compound, symmetry, system, functional, remark, result
an O dangling bond (backed by one Al) with added H near the interface of amorphous Al2O3 on monolayer WSe2, -, 1.0 Å into the amorphous Al2O3 from interface 2, HSE06+D3(BJ), one site in one model; a nearby site is lower; a lower state of another sort isn't counted; includes a wider rearrangement of the stack; the defect moves or rebonds away from this site; a lower structure may be missing; not checked against measurements, "E_pass with H2 molecules, E_F at midgap of monolayer WSe2, negative means exothermic -1.72 eV"
*AlCl2I → *AlCl2 + *I on Ni2Al3(10-11) (Al-terminated), -, -, r²SCAN+rVV10//rev-vdW-DF2, this method puts whole depositions too far uphill, ΔE_r (each adsorbed species calculated separately) 0.06 eV
amorphous Ga2O3 (a-Ga2O3), -, "O atom (bonded to 3 Ga; 2.91 Å from the defect) at interstitial H (charge -1; as H on metal; nearest metals Ga at 1.5 Å, Ga at 2.2 Å, Ga at 2.7 Å, Ga at 2.8 Å and Ga at 2.9 Å)", HSE06 on r²SCAN geometries, such values missed their lab check; a learned potential made the glass; usually not the lowest form at this charge, nuclear quadrupole coupling constant C_Q of ¹⁷O 6.34 MHz
a Ge dangling bond (backed by two Si and one Ge) near the interface of SiO2 on relaxed Si0.75Ge0.25(001), -, "1.4 Å into the Si0.75Ge0.25 from interface 1, total charge 0, reaction: Ge• + HF → Ge-F + H", r²SCAN+rVV10 + transition-state theory with a kT/h prefactor, "one path at one site in one model; the released atom ends up bonded, not free; not checked against measurements", "decadic logarithm of the forward rate constant in 1/s, corrected for zero-point energy, at 125 °C -5.6; decadic logarithm of the forward rate constant in 1/s, corrected for zero-point energy, at 400 °C 2.2; log10 k_−1 (k_−1 in s⁻¹, reverse step, ZPE-corrected) at 125 °C 0.2; log10 k_−1 (k_−1 in s⁻¹, reverse step, ZPE-corrected) at 400 °C 5.6"
two-dimensional NbOBr2 monolayer with the NbOI2-type lattice, -, "under +2% uniaxial strain along the chain axis, halide-bridged axis clamped, relaxed from polar starting geometry", PBEsol with spin-orbit coupling, not checked against measurements, valence band maximum relative to the vacuum above (at 0.08 of the way from X to S) -5.626 eV; conduction band minimum at Y relative to the top vacuum level -4.671 eV
Ta5N6, P63/mcm, "hydrogen diffusing interstitially, tunnelling ignored, orientation not specified", r²SCAN + harmonic transition-state theory, "not checked against measurements; the real crystal is probably full of vacancies, unlike this ideal one; most of the impurity would be trapped at vacancies, so a measured diffusivity would be lower", deuterium-to-hydrogen diffusivity ratio at 100 °C 0.20; deuterium-to-hydrogen diffusivity ratio at 400 °C 0.39; deuterium-to-hydrogen diffusivity ratio at 800 °C 0.53
zircon (ZrSiO4), -, "Y(Zr)-P(Si), charge +1, spin 1/2, about Cs symmetry, nucleus: O with 1 Si at 1.60 Å and 2 Zr at 2.15 to 2.30 Å, 2.67 Å from the atom with the most spin, mean of 2 alike", DD-PBE0 on HSE06 geometries, "the sign means little, as η is near 1", ¹⁷O quadrupolar coupling constant C_Q -2.40 MHz
clean NiSi(010) surface (indexed in Pnma with b as the shortest axis), -, "N atom (in C3H10NSi; bonded to H and Si, and to Si of the surface) of reacted SiMe3(NHSiMe3) (split into C3H9Si (on Si) and C3H10NSi (on Si)), θ = 0.44 nm⁻²", r²SCAN+rVV10, "the thin slab distorts; the surface is metastable, as it has a lower form; other products may be lower", N-H bond distance 1.01 angstrom; N-Si bond distance 1.75 angstrom; bond length between adsorbate N and surface Si 1.72 angstrom; height above the topmost non-hydrogen atom of the adsorbate-free surface 1.8 angstrom
cobalt metal (Co), Fm-3m, "Br at a vacancy trap site, FM, Br–Co CN = 12, incl. E_f(vacancy), μ_Br from HBr less the released H2", RPBE, not checked against measurements, solution energy without ZPE correction 3.60 eV; heat of solution with zero-point correction 3.59 eV
the aqueous oxidation of the Si-Ge bond of SiH2(OH)-GeH3 (a cluster model of SiGe) by peracetic acid with HF, -, "3 further explicit waters, etchant at 1 mol/L, its parts already together, multistep oxidation", ωB97M-V/C-PCM//B3LYP-D4, this method missed its lab check, Gibbs free energy of the product complex relative to the separated reactants at 25 °C -443.3 kJ/mol
copper (Cu), Fm-3m, "ordered alloy with Ga substituting for 1 of 16 Cu atoms, neutral Im-3m Cu15Ga cell, [110] uniaxial tensile loading, all other stresses relaxed to zero", DFT (r2SCAN), -, transverse strain along [001] at 1% tensile strain -0.8 %; transverse strain along [001] at 2.5% tensile strain -2.2 %; transverse strain along [001] at 5% tensile strain -4.6 %; transverse strain along [001] at 6.2% tensile strain -5.9 %; transverse strain along [001] at 6.9% tensile strain -6.7 %; transverse strain along [001] at 7.5% tensile strain -7.3 %
SiCl2SiCl3 surface species on a Mo5Si3(110) slab with silicon termination, -, -, rev-vdW-DF2, -, q_Bader(ads) -0.94 e; work function change upon adsorption at one adsorbate per 1.01 nm² 0.22 eV; highest harmonic vibrational frequency of the adsorbate 523 cm-1
reaction HfCpCl3* + SiH3* → HfCpCl2* + SiH3Cl* on Si-terminated HfSi(210) (axes b < c < a), -, -, rev-vdW-DF2, this method missed its lab check, activation energy relative to the separately adsorbed reactants 0.79 eV
HF attack on cluster-modeled low-k organosilicate (Si(CH3)F2-OSiH3) in water with Si-O bond rupture, -, "microsolvated by 3 extra waters, 1 mol/L etchant, associative route, not the most favorable path found", ωB97M-V/SMD//B3LYP-D4, this method missed its lab check, "effective activation Gibbs energy at 25 °C (maximum rise above the lowest preceding minimum, reactants included) 55.3 kJ/mol"
TaN, Fm-3m, "free-standing 0.22 nm thick (100) film, 1 atomic layer, 300 K, current along [011]", RPBE on rescaled r²SCAN geometries, not checked against measurements, ballistic conductance per unit width for a Fermi level shift of -0.2 eV 4.07 G₀/nm; ballistic conductance per unit width for a Fermi level shift of -0.1 eV 4.25 G₀/nm; ballistic conductance per unit width for a Fermi level shift of +0.1 eV 4.87 G₀/nm; ballistic conductance per unit width for a Fermi level shift of +0.2 eV 5.15 G₀/nm
amorphous GaZnO_x (Ga/Zn = 2/1), -, "Ga atom (bonded to 4 O; 3.41 Å from the defect) at an O vacancy (charge +2; the missing O was bonded to 2 Ga and 1 Zn; nearest metals Ga at 1.8 Å, Zn at 2.3 Å, Ga at 2.4 Å, Ga at 3.1 Å and Ga at 3.1 Å)", DFT (r2SCAN), "not checked against measurements; a learned potential made the glass; without the cell's charged background, about 0.2 eV higher per unit of positive charge; with the core hole its sign may differ", "ΔE_B(Ga 1s, initial state) with respect to the pristine-film Ga average 0.48 eV; initial-state Ga 1s core-level binding energy shift relative to the same atom in the defect-free structure 0.59 eV"
Si dangling bond (backed by three C) with N in place of the Si near the interface of nitrided SiO2 on the polar faces of 4H-SiC, -, "interface 1, nitrided SiO2 against the Si face ((0001)) of 4H-SiC, 0.7 Å into the 4H-SiC", hybrid DFT (HSE06), one site in one model; shallow levels aren't counted, stable charge state at the VBM of 4H-SiC 1 e; most stable charge state when E_F lies at the CBM of 4H-SiC 0.00 e
surface obtained by adding 13.5 F atoms per nm² to pristine Si(100) with tilted dimers in p(2×2) order, -, "one impact of a neutral 25 eV Xe atom, perpendicular impact on a slab at 0 K, lateral offsets of 0.72 Å from F lying 1.0 Å above the uppermost host atom and 1.81 Å from Si lying 0.2 Å below it, depth positive below that atom", r²SCAN molecular dynamics, "the total energy wasn't well conserved; one trajectory, not a mean", potential energy change at 1.3 fs -0.01 eV; potential energy change at 11.6 fs 0.08 eV; potential energy change at 22.4 fs 0.94 eV; potential energy change at 33.6 fs 4.16 eV; potential energy change at 38.6 fs 5.29 eV; potential energy change at 47.7 fs 5.06 eV
In on Si's site near the interface of SiO2 on Si(001) (model 3), -, at a depth of 3.4 Å in the Si from interface 1, hybrid DFT (HSE06), one site in one model; this method missed its lab check, 0/-1 CTL with respect to the VBM of Si 0.10 eV
argutite (germanium oxide), -, "V(O)-Si(Ge), charge +1, spin 1/2, about C2v symmetry, nucleus: O with 3 Ge at 1.87 to 1.93 Å, 1.87 Å from the atom with the most spin", PBEsol on HSE06 geometries, this charge is never the stable one, ¹⁷O A_iso -148 MHz; ¹⁷O anisotropic HFCC A_aniso (A∥ = A_iso + 2A_aniso) -14.1 MHz; ¹⁷O quadrupolar coupling constant C_Q 8.80 MHz; Voronoi atomic spin population ρ 0.101 electrons
iridium monosilicide (IrSi), Pnma, "Cu impurity, chemical potentials bounded by the elemental phases or spontaneous vacancy formation, competing compounds not considered", DFT (r2SCAN), not checked against measurements, "equilibrium activation energy for diffusion by the interstitial mechanism, relative to its most stable site (Ir-rich limit) 1.93 eV; equilibrium activation energy for diffusion by the interstitial mechanism, relative to its most stable site (Si-rich limit) 3.39 eV"
bare Ru(0001), -, "band of the symmetric C-H stretch of CH2 bonded to C and three Ru (one mode per cell) at the reacting site before the step Et* → CH2=CH2* + H* (earlier: Et is adsorbed alone), 1.0 nm² cell", rev-vdW-DF2, not checked against measurements, per-cell infrared absorption intensity for light polarized normal to the surface 4.7 km/mol
gas-phase proton-transfer reaction Al(CH3)2I + HI → Al(CH3)I2 + CH4, -, -, transition-state theory with Eckart tunneling on ωB97M-V//ωB97X-D3(BJ), this method missed its lab check on rates, common logarithm of the high-pressure limiting rate coefficient in cm³ molecule⁻¹ s⁻¹ at 100 °C -16.5; common logarithm of the high-pressure limiting rate coefficient in cm³ molecule⁻¹ s⁻¹ at 200 °C -15.8; common logarithm of the high-pressure limiting rate coefficient in cm³ molecule⁻¹ s⁻¹ at 300 °C -15.4; common logarithm of the high-pressure limiting rate coefficient in cm³ molecule⁻¹ s⁻¹ at 400 °C -15.0
interstitial-type O defect near the boundary of non-crystalline HfO2 on non-crystalline InGa3Zn2O8, -, "1.0 Å inside amorphous InGa3Zn2O8 from interface 2, 1×Hf + 1×In + 2×O bonding in charge state +2, 2×Hf + 1×In in charge state -2", hybrid DFT (HSE06), one site in one model, "net magnetic moment (spin only) in charge state +2 0.00 Bohr magnetons; shortest bond distance from the O atom, to a neighboring O, charge state +2 1.388 angstrom; IAO charge of the O atom, charge state +2 -0.02 e"